{"compound": "Zr2InN", "space_group": "R-3m", "method": "PET-OMAD-S (machine-learned potential)", "elastic tensor component C44 [GPa]": 60.49, "ν (Hill average)": 0.281, "longitudinal sound velocity v_l (polycrystalline) [km/s]": 5.306, "polycrystalline transverse sound velocity [km/s]": 2.928, "Debye temperature Θ_D from the average sound velocity [K]": 377.3}
{"compound": "Sr2Au", "space_group": "Pnnm, no. 58", "system": "under biaxial strain of -1.2% in the (010) plane", "method": "PET-MAD-S 1.6 (machine-learned potential)", "atomic volume [Å3/atom]": 40.9}